First-principles data

Formula & System & Functional & Remark & Result \\
\hline
substitutional N_O in a TiN(111)/o-Hf$_{0.5}$Zr$_{0.5}$O$_{2}$/TiN(111) stack & 8.8 Å from the electrode's outer plane at interface 2, in the orthorhombic Hf0.5Zr0.5O2, at a site bonded to 2 Hf + 1 Zr, 6.3×10¹³ per cm² & r²SCAN & one site in one model; far spins add noise; not checked against measurements & formation energy at the Fermi energy of the electrode, using N$_{2}$ and O$_{2}$ molecules as chemical potential references 2.76 eV \\
an N vacancy in a stack of amorphous HfO2 between TiN(111) electrodes with 5.2 more O per nm² & 3.6 Å inside the electrode from interface 1, at a site bonded to 6 Ti, 8.6×10¹³ per cm² & LAK & one site in one model; not checked against measurements & formation energy with E$_{F}$ at the electrode Fermi level, relative to N$_{2}$ molecules 2.93 eV \\